ScTlGeI6 [No. 149]
functional: PET-MAD-S 1.6 (machine-learned potential)
remark: without LO-TO splitting
highest phonon wavenumber at q = 0 (without LO–TO splitting): 201 cm-1